Computed values

* Ti2CoIr3 (space group #166): r2SCAN (remark: doubtful: the cells may be in different spin or electronic states, so their differences needn't come from the stated change) volume 14.7 Å³/atom